Calculated properties

Calculations on Pd substituting for Rh in La3Ir7Rh2 (C2/m) (1 in 6) with HSE06 yield a ΔE_sub of -0.18 eV.

With PET-MAD-S 1.6 (machine-learned potential), we obtain for MgHg2Se3 (Cm) a Hill-averaged shear modulus GH of 13.93 GPa, an E_Hill of 37.99 GPa, a maximum zone-centre vibrational frequency of the computational cell of 274.6 cm^-1, a Voigt-Reuss-Hill Poisson ratio ν_VRH of 0.363, a longitudinal sound speed in the polycrystalline material of 3.184 km s⁻¹ and a transverse wave speed cT in a polycrystalline solid of 1.474 km s⁻¹.

Calculations on a freestanding sheet of GeTe with HSE06 yield an E_vac − E_VBM of 5.11 eV.

Calculations on a neutral Se interstitial in Cd3Zn3TeS3Se2 (Cm) (36-atom cell, from the pure elements) with MACE-MPA-0+D3(BJ) (machine-learned potential) yield a defect formation energy of 1.47 eV.